Task: estimate the rev-vdW-DF2 result for Al(N(CH₃)₂)2Cl/RuAl(100) (Al-terminated).
Answer: smallest bond length between Al of the adsorbate and Ru of the surface 2.59 angstrom, shortest bond from adsorbate Al to surface Al 2.66 angstrom, smallest bond length between N of the adsorbate and Al of the surface 2.03 angstrom, d(Al–N) in the adsorbate 1.98 angstrom, longest C–N bond in the adsorbed species 1.48 angstrom and d(Al–Cl) in the adsorbate 2.20 angstrom